HSE06 predicts that a Cu atom occupying a Sn lattice site (Cu_Sn) in PbSnS2 (lead tin sulfide) (space group #166) (site fraction 1/8) has a computed widest DOS gap near the Fermi level EF of 0.461 eV and a computed electronic gap between occupied and empty levels of 0.000 eV. In experiments on undoped PbSnS2 (Pnma), the optical gap is 1.05 eV.
HSE06 predicts that a Sc atom occupying a Ta lattice site (Sc_Ta) in TaRuNiCu intermetallic (space group #47) (site fraction 1/8) (remark: doubtful: it includes the strain energy of another functional's geometry) has a ΔE_sub of -0.64 eV.
HSEsol predicts that the (1 0 0) surface plane of TiTa8 intermetallic (space group #139) (slab thickness = 14.7 Å) has an average DOS within approximately ±0.2 eV of the Fermi level of 0.914 states/eV per atom.
PBEsol predicts that Fe13In3 intermetallic (space group #38) has a formation enthalpy of 0.14 eV atom⁻¹.
r2SCAN gives a neutral Ti-on-Rh antisite defect (Ti_Rh) in TiRh4Zn2Ge (titanium rhodium zinc germanide) (space group #123) (32-atom supercell, referenced to the pure elements) a formation enthalpy of 1.58 eV.
r2SCAN gives As3Mg2Sb (space group #36) an energy at which optical absorption first reaches 10 per micrometre of 1.469 eV, a R(589 nm) of 33.23 %, a real part of the complex refractive index at 589 nm of 3.267, a k at 589 nm of 1.169, a real part of the complex refractive index at 193 nm of 1.595 and a k at 193 nm of 2.094.
HSE06 gives the (100) surface of Ba2HgSbBi (space group Cmc21) (4.9 Å film) a VBM depth below vacuum of 2.93 eV.
rVV10 gives a two-dimensional crystal of S3TeW2 (space group #12) (1-layer slab) a formation enthalpy of -0.55 eV atom⁻¹.
PET-OMat-S (machine-learned potential) predicts that Y2Fe3Si (yttrium iron silicide) (space group #194) has a min. optical phonon freq. at Γ (imag. as negative) of 90.42 cm⁻¹.
PET-OMat-S (machine-learned potential) predicts that the (1 1 0) surface plane of YAg2In intermetallic (space group #225) (slab thickness = 4.9 Å) has a surface energy γ of 0.88 J m⁻².
r²SCAN+D3(BJ)-ATM+SOC gives a neutral Ru monovacancy (V_Ru) (next to 4 Al, 1 Nb and 3 Ti) in Ti2NbRu6Al3 intermetallic (space group #12) (24-site supercell) an average DOS within approximately ±0.4 eV of the Fermi level of 0.588 states/eV per atom.
HSE06 predicts that MnCoFe6Pd2Ni2 (space group Pm) has a total magnetic moment per atom of 2.16 μ_B/atom.
PBEsol gives a Li atom occupying a Mn lattice site (Li_Mn) in CsMnAs (cesium manganese arsenide) (space group #129) (site fraction 1/8) (remark: doubtful: the cell's symmetry or starting geometry may have kept it from a lower structure) a ΔE_sub of -0.31 eV.
r²SCAN+rVV10 predicts that a Pd atom occupying a Co lattice site (Pd_Co) (next to 4 Co and 8 Ni) in WCo3Ni4 intermetallic (space group #139) (site fraction 1/12) (remark: doubtful: it includes the strain energy of another functional's geometry) has a ΔE_sub of 0.24 eV.
HSE06 predicts that an Au atom occupying an Ag lattice site (Au_Ag) (4-fold site) in CaAg5F8 (calcium silver fluoride) (space group #82) (site fraction 1/10) (remark: doubtful: the cell isn't fully relaxed) has an average DOS within approximately ±0.4 eV of the Fermi level of 0.000 states/eV per atom.
r2SCAN gives Si substituting for Al (next to 12 Al) in NiAl7 (space group Fm-3m) (1 in 28) an a-axis lattice constant of 7.782 Å, an average bond length at the dopant site (12 nearest neighbors) of 2.739 Å and an atomic volume change ΔΩ/Ω0 of -0.676 %.
LDA gives the (111) surface of vacancy-ordered double perovskite Rb2HfCl6 (space group Fm-3m) (17.5 Å film) an EA of 3.09 eV.
PBEsol gives a (100) film of RuIr2Co (about 8 Å thick ({110} on the underlying tetragonal axes)) (remark: doubtful) a total magnetic moment per atom of 0.06 μ_B/atom.
HSE06 gives the (100) surface of HfNb2VC4 (space group I4/mmm) (6.6 Å film) a WF of 3.40 eV.
MACE-MPA-0 (machine-learned potential) gives CdCu2S2Se2Si (space group #42) a bulk modulus of 62 GPa.
PBEsol gives Sc3InS6 (scandium indium sulfide) (space group #146) a Hill shear modulus of 30.82 GPa, a VRH-averaged elastic modulus E of 82.49 GPa, a C11 of 125.0 GPa and a C12 of 68.01 GPa.
PBEsol+DMFT gives the (0 0 1) surface plane of MnNi5Zn6 intermetallic (space group #71) (slab thickness = 5.6 Å) a long-time d-shell moment in the paramagnet (maximum over sites) of 3.149 Bohr magnetons and a max. instantaneous d moment of 3.333 Bohr magnetons.
r2SCAN gives a Ta atom occupying a Zr lattice site (Ta_Zr) in ZrPt5Sb (zirconium platinum antimonide) (space group #123) (site fraction 1/4) an average DOS within approximately ±0.4 eV of the Fermi level of 0.486 states/eV per atom.
HSE06 predicts that an Ag atom occupying a Cd lattice site (Ag_Cd) in AsCdGeP (space group #9) (25% Ag substitution) has a computed widest DOS gap near the Fermi level EF of 0.860 eV and a computed electronic gap between occupied and empty levels of 0.000 eV.
r2SCAN predicts that a neutral Y-on-Ru antisite defect (Y_Ru) in YRuSi (yttrium ruthenium silicide) (space group #129) (24-site supercell) has an average DOS within approximately ±0.4 eV of the Fermi level of 0.625 states/eV per atom.
HSE06 predicts that the (0 1 0) surface plane of Rh2O3(II)-type Ga2O3 (slab thickness = 10.0 Å) has an average nearest-neighbor distance ⟨dNN⟩ of 1.904 Å, a slab thickness between the outermost nuclei of 9.473 Å and a shortest interatomic distance d_min of 1.806 Å.
r²SCAN+D3(BJ) predicts that C2NTi9Zn3 (space group #164) has a cell volume per atom of 13.8 Å^3/atom.
PET-OMat-S (machine-learned potential) gives TaNb3S8 (tantalum niobium sulfide) (space group #44) (remark: doubtful: it includes the strain energy of another functional's geometry) an alloy formation enthalpy from the P63/mmc parent compounds TaS2 and NbS2 of -0.891 meV atom⁻¹.
r2SCAN gives Al2Ga3NP4 (space group #8) an a-axis lattice constant of 12.32 Å, a b-axis lattice constant of 3.738 Å and a c of 9.131 Å.
PBEsol predicts that the (0001) surface plane of La8Ir3 intermetallic (space group #148) (slab thickness = 8.1 Å) has an average DOS within approximately ±0.2 eV of the Fermi level of 1.052 states/eV per atom.
HSE06 gives the (11-20) surface plane of WC-type SeZr (slab thickness = 21.2 Å) (remark: doubtful: the gap is so narrow that the bands may be crossed or inverted) a computed E_gap of 0.13 eV.
optPBE-vdW predicts that a neutral Te vacancy (site 2 of 6) in Mg2Zn5STe6 (space group R3m) (42-atom cell, from the pure elements) (remark: doubtful: it includes the strain energy of another functional's geometry) has a formation enthalpy of 2.80 eV.